Computed values

Zr (P6₃/mmc), interstitial oxygen diffusion, approximately isotropic, value for the fastest direction, O₂ gas at 1 bar, hypothetical dilute solid solution with no compound phases by r2SCAN+rVV10 + harmonic transition-state theory on rescaled r2SCAN geometries and vibrations (remark: the same calculation in r2SCAN missed its lab check on diffusivities; beyond the dilute limit, so only a formal value) -> log₁₀[Φ/(atoms m⁻¹ s⁻¹)] at 100 °C 72.8, log₁₀[Φ/(atoms m⁻¹ s⁻¹)] at 400 °C 48.4, log₁₀[Φ/(atoms m⁻¹ s⁻¹)] at 800 °C 37.1
CH₃CHCHCH₂(a) → CH₂CHCHCH₂(a) + H(a) on the Ru(10-15) facet by harmonic transition-state theory on optB88-vdW//rev-vdW-DF2 (remark: the same calculation in rev-vdW-DF2 missed its lab check on barriers) -> log10(k_f/s⁻¹) at 200 °C 11.7, log10(k_f/s⁻¹) at 300 °C 11.9, log10(k_f/s⁻¹) at 400 °C 12.0, log10 of the reverse rate coefficient in s⁻¹ per surface site at 300 °C, for unit coverages of the reacting species 6.8
gas-phase reaction Zr(vinyl)(NMe2)3 → Zr(NMe2)3 + vinyl by a collision-limit estimate on ωB97M-V//PBE0-D3(BJ) (remark: not checked against measurements) -> upper bound on log10(k∞/s⁻¹) at 200 °C -20.1, upper bound on log10(k∞/s⁻¹) at 300 °C -13.3, upper bound on log10(k∞/s⁻¹) at 400 °C -8.6
decomposition of adsorbed MoCl to Mo and Cl adatoms on Mo(110) precovered with 14.3 × 10¹⁴ Si atoms/cm², 1.12 nm² of surface per periodic cell by rev-vdW-DF2 (remark: this method puts whole depositions too far uphill; the surface itself rearranges) -> surface reaction energy ΔE, each adsorbate in its own cell 0.16 eV
the gas-phase reaction Hf(NMe2)4(NHMe2) → Hf(NMe2)4 + HNMe2 by ωB97M-V//PBE0-D3(BJ) (remark: not checked against measurements) -> BDE_298 63.0 kJ mol⁻¹, reaction Gibbs energy, Δ_rG, at T = 298 K and p = 1 bar 5 kJ mol⁻¹, reaction Gibbs energy, Δ_rG, at T = 500 K and p = 1 bar -34 kJ mol⁻¹, reaction Gibbs energy, Δ_rG, at T = 700 K and p = 1 bar -72 kJ mol⁻¹
amorphous InGaZnO4 (cooled at 3 K/ps), In atom (bonded to 5 O at 2.08 to 2.39 Å), defect-free, quenched sample 3 by DFT-r2SCAN (remark: such values missed their lab check, which had only other elements; a learned potential made the glass) -> quadrupole coupling constant C_Q of ¹¹⁵In 177 MHz, quadrupolar asymmetry 0.81
oxidative addition Ru(C₆H₆)(g) + HCl(g) → RuH(C₆H₆)Cl(g) by ωB97X-D3(BJ) (ωB97X-V for some structures) -> molar reaction entropy Δ_rS at T = 298 K and p = 1 bar -131.8 J/(mol K), zero-point energy correction to the reaction enthalpy 11.6 kJ mol⁻¹
Ge (Fd-3m) with P on 1.56% of the Ge sites (6.8×10²⁰ cm⁻³), periodic array of neutral dopants, at the undoped r2SCAN lattice, no spin-orbit coupling, conduction band edge taken at L by DFT-r2SCAN (remark: not checked against measurements) -> free-electron-to-donor ratio n/N_D 1
O1 Zn1, manganese-on-zinc substitution, chemical potentials referenced to the elemental phases by DFT-HSE06 (remark: a hybrid suits this metal reservoir poorly; not checked against measurements) -> formation energy for E_F in the middle of the band gap -1.11 eV, thermodynamically stable charge state at E_F = E_VBM + E_g/2 0.00 e, defect formation energy ΔH_D,q (q = +2, E_F = E_V) -2.41 eV, defect formation energy ΔH_D,q (q = +1, E_F = E_V) -2.22 eV, defect formation energy ΔH_D,q (q = 0, E_F = E_V) -1.11 eV
gas-phase dissociative ionization e⁻ + SiF3(NHMe) → SiF2(NHMe)⁺ + F + 2 e⁻ by CCSD(T)//ωB97X-D3(BJ) (remark: not checked against measurements) -> E_th (thermochemical, 0 K) 14.32 eV
Ir (Fm-3m), hop of a single Ru impurity into an adjacent Ir vacancy, hop length 2.72 Å, hop vector (0, 0.5, 0.5) in units of the lattice vectors a, b, c by PBEsol + a wind-force scattering model (remark: the same calculation in r2SCAN missed its lab check; not relaxed in its magnetic state; its sign is often wrong in transition metals) -> K (= Z*_w·ρ, j ∥ jump direction, negative along the electron flow) 52 micro-ohm cm
HfO₂ in the orthorhombic Pbcn structure with 6.25% Si substitution on the cation sublattice, coherent with the (001) plane of the polar phase at -3% biaxial strain, in its own most stable orientation, one SQS supercell (Hf₃₀Si₂O₆₄) by DFT-PBEsol (remark: not checked against measurements) -> calculated band-gap energy (counting any defect levels) 4.50 eV
quartz (SiO₂) (P3₂21), niobium-on-silicon substitution, charge 0, spin 1/2, about C2 symmetry, nucleus: Si with 4 O at 1.60 to 1.62 Å, 3.22 Å from the atom with the most spin, mean of 2 alike by DD-PBE0 on HSE06 geometries -> net unpaired spin inside the atomic Voronoi polyhedron 0.002 electrons
Ga1 N1, copper-on-gallium substitution, charge 0, spin 1, about Cs symmetry, nucleus: Cu with 4 N at 1.96 to 1.99 Å, part of the defect and with the most spin by PBEsol on HSE06 geometries -> net unpaired spin inside the atomic Voronoi polyhedron 0.700 electrons
Ca1 Cd1 Ge1 (P-62m), r²SCAN geometry by r2SCAN + spin-orbit coupling (remark: its Fermi surface is small, so slight doping could change this greatly) -> ρλ along the a axis at constant λ 337 ×10⁻¹⁶ Ω m², (ρ₀λ)_c, constant mean free path 215 ×10⁻¹⁶ Ω m², ρλ (constant λ, from direction-averaged σ) 283 ×10⁻¹⁶ Ω m²
perovskite polymorph of SrTiO₃, (110) film at +2% biaxial strain, space group Cc, pseudocubic axes a ≤ b, single domain at 0 K and fixed strain by DFT (LDA) (remark: the same calculation in r2SCAN+rVV10 missed its lab check; seems to include a switch that may be irreversible; the cell is polar, so this may be a frozen ferroelectric's response; its symmetry isn't settled; omits the quantum motion that keeps real SrTiO3 non-polar) -> secant permittivity along the film normal between ±1 MV/cm 230, change in out-of-plane polarization from 0 to 1 MV/cm 20.28 μC/cm², ESD (1 MV/cm, field normal to film) 4.31 J/cm³
clean Si(001)-(2×1) apart from the reaction site, reaction SiH2* → SiH* + H* (decomposition of an adsorbed fragment; the group's H moves to a surface Si atom that is bonded to its site) bridging neighbouring atoms of two dimers in one row (Ge and Ge), cell cross-section 2.36 nm² parallel to the surface by HSE06-D3(BJ)//r2SCAN+rVV10 (remark: r2SCAN+rVV10 missed its lab check on barriers; a state with two lone dangling bonds may have a lower, spin-polarized form) -> activation energy barrier (E_a) 1.15 eV, ΔE‡_rev 0.93 eV
Si, iron interstitial defect, charge +1, spin 3/2, about C3v symmetry, nucleus: Si with 4 Si at 2.35 to 2.42 Å and 1 Fe at 2.43 Å, 2.43 Å from the atom with the most spin, mean of 3 alike by r2SCAN on HSE06 geometries -> net unpaired spin inside the atomic Voronoi polyhedron 0.054 electrons
bare NiAl(110), surface Al atom (bonded to 6 Ni and 4 Al, and to Ni of the adsorbate; level with the adsorbate-free surface's top heavy atom) beside reacted Ni(CO)4 (split into C3NiO3 (on Al and Ni) and CO (on Ni)), coverage 1.08 per nm² by r2SCAN on r2SCAN+rVV10 geometries (remark: other products may be lower) -> ground-state q_Bader(Al) 1.58 e, Bader charge of Al with the core hole (hole charge included) -0.05 e
W in place of one Pd atom in the top plane of the Pd(111) surface by RPBE on rescaled rev-vdW-DF2 geometries (remark: the same calculation in rev-vdW-DF2 missed its lab check on pure metals) -> formation energy of substitutional W on the Pd site (referenced to the elemental solids) -0.38 eV, energy change on moving the impurity to this site from an equivalent site 4.5 Å below the surface 0.91 eV
interstitial C at the coincidence interface of Si-terminated CoSi2(111) with N-terminated wurtzite AlN(000-1), areal solute density 1/1.10 nm⁻², commensurate 9:13 surface cells, θ = 13.9°, ε(AlN) = 0.7%, 0.7% by DFT-r2SCAN (remark: this method missed its lab check; an idealized interface, with no sites tried inside the AlN; the conductor would break within itself first; includes a transfer of charge that parted faces wouldn't have) -> Rice-Wang change in cleavage work per impurity atom (negative when embrittling), impurity left on the AlN side of the cleaved interface -1.86 eV, segregation-induced change in W_sep per unit area (solute staying on the AlN fracture surface) -0.27 J/m²
clean W(110), reaction HfI4 → HfI3* + I* at a full inhibitor layer of trimethoxy(propyl)silane (bound by Si(nPr)(OMe)3 → SiC5H13O2* + CH2O* + ½ H2; 2.0 per nm²), less one molecule per cell,, cell footprint 1.48 nm², gas pressure set to 10 Pa by transition-state theory on r2SCAN+rVV10 (remark: not checked against measurements; the reference layer relaxed to a lower form; with estimated vibrations) -> E_a(from adsorbed state, 250 °C) in the Arrhenius rate law 0.39 eV, log10 of the first-order pre-exponential factor for reaction of the adsorbed species in s⁻¹ at 250 °C 13.1, log10[k(250 °C)/s⁻¹] for the adsorbed precursor state reacting 9.3, base-10 logarithm of the reverse rate coefficient in s⁻¹ at 250 °C 12.2, log10 of the forward turnover frequency in s⁻¹ at 250 °C, neglecting the reverse reaction 3.9
Al1 Au1 (P2₁/m), native gold interstitial, β = 92° by DFT-r2SCAN (remark: not checked against measurements) -> activation volume of migration across (001) 3.3 Å3, Vineyard jump attempt frequency through the (001) plane 4.2 THz, magnitude of the imaginary frequency at the saddle point across (001) 1.1 THz
ceria (CeO2) (Fm-3m), interstitial As by DFT-HSE06 (remark: a lower state may be missing; r2SCAN misplaces the host's 4f levels; the host's gap may be too narrow; this method missed its lab check) -> (3+/2+) CTL above the VBM 2.80 eV, (3+/2+) CTL below the CBM 0.83 eV, (2+/0) CTL above the VBM 3.05 eV, (2+/0) CTL below the CBM 0.58 eV, acceptor ionization energy (0/-) 3.28 eV, (0/-) CTL below the CBM 0.35 eV
the gas-phase dissociation AuMe(NH3) → AuMe + NH3 by ωB97M-V//ωB97X-D3(BJ) (remark: not checked against measurements) -> BDE(0 K) 1.27 eV
the gas-phase dissociative electron attachment e⁻ + BMe2(NEtMe) → BMe(NEtMe)⁻ + CH3 by ωB97M-V//ωB97X-D3(BJ) (remark: not checked against measurements) -> E_th (thermochemical, 0 K) 4.48 eV
β-ZrF₄ (100) surface, reaction Zr(NMe2)2* + 2 F* → Zr vacancy + ZrF2(NMe2)2(g) at a top Zr atom (originally bonded to 6 F), simulation cell with a 1.54 nm² cross-section parallel to the surface by r2SCAN+rVV10 (remark: not checked against measurements; a state may be metastable) -> desorption energy (E_des) of the etch product 4.05 eV
reaction Sc(Me-amd)Cp2* + H* → ScCp2* + HMe-amd* on Al/Sc-terminated Al3Sc(111), HMe-amd: N,N'-dimethylacetamidine, Me-amd: N,N'-dimethylacetamidinate by r2SCAN+rVV10//rev-vdW-DF2 (remark: this method puts whole depositions too far uphill) -> surface reaction energy ΔE, each adsorbate in its own cell 0.06 eV
Al(111) with 0.9 F per nm² on its terrace, etch step *AlF + *F → AlF2(g) (the Al is an adatom, and takes F from the terrace), 1.10 nm² cell by rev-vdW-DF2//r2SCAN+rVV10 (remark: not checked against measurements; the open-shell product is less sure) -> E_des(product) 2.12 eV
tetragonal (P42/nmc) HfO2 with La on 6.25% of the cation sites and compensating vacancies on 1.56% of the O sites, clamped to the polar phase's (111) plane at 0% biaxial strain, in its own lowest orientation, one quasi-random Hf30La2O63 cell by DFT-r2SCAN (remark: not checked against measurements; the tetragonal cell is distorted, and is tetragonal only on average) -> average high-frequency dielectric constant ε_∞ 4.69
S-site O in free-standing GaS single layer by r2SCAN+rVV10 (remark: such values missed their lab check) -> acceptor ionization energy (0/-) 3.04 eV, (0/-) CTL below the CBM -0.24 eV, (0/-1) charge transition level relative to the vacuum level -3.45 eV
polar orthorhombic (Pca21) Hf0.5Zr0.5O2 with Nb on 12.5% of the cation sites and compensating vacancies on 3.12% of the cation sites, stress-free, one quasi-random Zr14Hf13Nb4O64 cell by r2SCAN+rVV10 -> mass density ρ 7.797 g/cm3, effective polar-mode frequency 298 cm-1